crystal	space group	case	theory	remark	surface energy [J/m²]	measured
B2 ruthenium monoaluminide	Pm-3m	(110) face, 8.4 Å thick film	PET-MAD-S 1.6 (machine-learned potential)	-	2.43	-
Ag2PdSn	Pmmn	(100) face, 7.0 Å thick film	DFT-LDA	doubtful: it includes the strain energy of another functional's geometry	1.22	-
argentic oxide (AgO)	P21/c	(001) face, 8.1 Å thick film	DFT (PBE)	-	0.83	-
hexagonal germanium(IV) oxide	-	(0001) face, 7.6 Å thick film	DFT (PBEsol)	-	0.81	-
TiNiSi4	R-3m	(11-20) face, 3.7 Å thick film	DFT (PBE)	-	1.41	-
BeNi	Pm-3m	(110) face, 5.5 Å thick film	DFT (PBEsol)	-	2.61	-
monoclinic GaAlO3	-	(100) face, 5.8 Å thick film	PET-MAD-S 1.6 (machine-learned potential)	-	0.77	-
Cd2Zn2Se3Te	Cm	(010) face, 10.5 Å thick film	DFT (PBEsol)	-	0.24	-
B1 titanium(IV) carbide	-	(110) face, 15.3 Å thick film	PET-OMat-S (machine-learned potential)	-	3.35	TiC (Fm-3m): mean surface energy = 1.19 J/m² (polycrystal)
cubic palladium diselenide	-	(001) face, 12.5 Å thick film	MACE-MPA-0 (machine-learned potential)	-	0.19	-
MnNiAl	P63/mmc	(11-20) surface, 6.2 Å film	DFT-LDA	doubtful: it includes the strain energy of another functional's geometry	2.51	-
VCrPt4	C2/m	(100) face, 16.8 Å thick film	MACE-MPA-0 (machine-learned potential)	not the ground state	2.04	-